First-principles data

Crystal  Symmetry  System  Method  Remark  Surface energy relative to the bulk and H2 molecules [J/m²]
4H-Ge  #194  (0001) slab, 6.6 Å film, hydrogen-capped  r2SCAN+D3(BJ)  doubtful: it includes the strain energy of another functional's geometry  0.378
wurtzite Si₀.₅Ge₀.₅  #186  (11-20) slab, 11.9 Å film, hydrogen-capped  r2SCAN  -  0.248